We ran r²SCAN on a (001)-cut slab of Sr₃Rh₄Zn₂ (around 8 Å in thickness, indices relative to the ordered structure's axes, outermost Rh exchanged for Ir) and found that its magnetization M is 0.25 μB/atom.

When S substituting for O (next to 3 Hf and 3 Zr) in Hf3Zr9O4 (space group R32) (1 in 8) is calculated with r²SCAN+D3(BJ), the D(E) averaged from about 0.4 eV below to about 0.4 eV above E_F is 0.541 states/eV per atom.

We ran PET-MAD-S 1.6 (machine-learned potential) on scandium at the titanium position (site 2 of 3) in TiCu₂Al (space group P4mm) (1 out of 12) and found that its energy of substitution is 0.31 eV.

We ran r²SCAN+rVV10 on a (100)-oriented Cs₂NiBr₅ surface (space group I4mm) (18.8 Å thick film) and found that its magnetization M is 0.12 μB/atom.

When the (001) surface of FeNb2O6 (space group C2/m) (11.9 Å film) is calculated with HISS (remark: doubtful: it includes the strain energy of another functional's geometry), the surface energy is 1.13 J m-2.

We ran HSEsol on a (100)-oriented Zr₄Zn₂S surface (space group C2/m) (8.9 Å thick film) and found that its D(E) averaged from about 0.2 eV below to about 0.2 eV above E_F is 0.816 states/eV per atom.

When D024 TiPd₃ (space group P6₃/mmc) is calculated with r²SCAN+D3(BJ) (remark: doubtful: the average over energy may be far from the value at the Fermi level itself, and can even change the other way), the D(E) averaged from about 0.4 eV below to about 0.4 eV above E_F is 0.441 states/eV per atom.

We ran HSE12s on molybdenum at the titanium position in TiIr₃ (space group P6₃/mmc) (1 out of 6) and found that its D(E) averaged from about 0.4 eV below to about 0.4 eV above E_F is 0.461 states/eV per atom.

We ran r²SCAN on zirconium at the yttrium position in Y₂Pd₉Te (space group P4/mmm) (1 out of 4) and found that its energy of substitution is 0.09 eV.

We ran r²SCAN on a (100)-oriented Mg₂ScSn₃ surface (space group Cmmm) (6.7 Å thick film) and found that its average nearest-neighbor distance is 3.122 Å, its slab thickness between the outermost nuclei is 4.762 Å and its closest atom–atom distance is 2.975 Å.

When a (010)-oriented Pb₅SSe₂Te₂ surface (space group C2/m) (4.4 Å thick film) is calculated with PBEsol, the CBM depth below vacuum is 3.39 eV.

We ran HSE06 on a neutral cobalt vacancy in beta-HCoO₂ (supercell of 64 atoms) (remark: doubtful: the cell's symmetry or starting geometry may have kept it from a lower structure) and found that its calculated maximum bandgap in the neighbourhood of the Fermi energy is 2.178 eV, its calculated energy gap between occupied and unoccupied states is 0.730 eV and its largest atomic spin magnetic moment is 0.298 μ_B.

We ran HSE06 on a (010)-oriented LaN₂ surface (space group C2/c) (4.1 Å thick film) and found that its D(E) averaged from about 0.2 eV below to about 0.2 eV above E_F is 0.593 states/eV per atom.

Experiment gives undoped LaGaO3 (orthorhombic perovskite, Pnma) a band gap of 4.4 eV. We ran HSE06 on copper at the gallium position in orthorhombic LaGaO₃ (space group Pnma) (1 out of 8) and found that its calculated maximum bandgap in the neighbourhood of the Fermi energy is 2.689 eV, its calculated energy gap between occupied and unoccupied states is 2.581 eV, its total magnetic moment per cell is 2 μ_B and its largest atomic spin magnetic moment is 1.092 μ_B.

When a (010)-oriented W₂Si surface (space group Fddd) (4.2 Å thick film) is calculated with r²SCAN+SOC, the work function φ is 4.24 eV.

We ran PBEsol on Hf₂Zr₅TaON₇ (space group P1) (middle pair) (remark: doubtful: the reference from which the result counts may be unsound) and found that its pair binding energy (negative = bound) is 0.162 eV.

When a (110)-oriented KCuH₂ surface (space group C2/m) (8.3 Å thick film) is calculated with HISS (remark: doubtful: it includes the strain energy of another functional's geometry), the surface energy is 0.37 J m-2.

We ran HSE06+D3 on As₄Te₃S₃ (space group Cm) and found that its volume is 25.4 Å3/atom.

We ran r²SCAN on niobium at the molybdenum position in TiMoNi₂Al₄ (space group Pmm2) (1 out of 4) and found that its unit-cell parameter a is 2.868 Å, its length of lattice vector b is 4.322 Å, its c-axis lattice parameter is 8.997 Å, its average distance from the dopant site to its 12 nearest neighbors is 2.797 Å and its volume change per atom is 0.982 %.

When a neutral oxygen vacancy in Ba₂CrNbO₆ (space group Fm3̄m) (40-atom supercell, elemental reference states) is calculated with r²SCAN (remark: not the ground state), the ΔE_f is 5.89 eV.

When Hg₂Zn₂S₃Se (space group Cm) is calculated with PBEsol, the Debye temperature (elastic) is 218.1 K.

We ran HSE06+D3(BJ) on arsenic at the selenium position (site 2 of 2) in Se₂S (space group P2₁) (1 out of 24) (remark: doubtful: it includes the strain energy of another functional's geometry) and found that its energy of substitution is 0.69 eV.

We ran PBEsol on the (100) surface of ZrNbN (space group P4/nmm) (4.9 Å film) and found that its surface energy is 2.52 J m-2.

When MnCo₃Fe₆Ni₆ (space group I4mm) is calculated with HSE06, the calculated E_gap is 0.00 eV.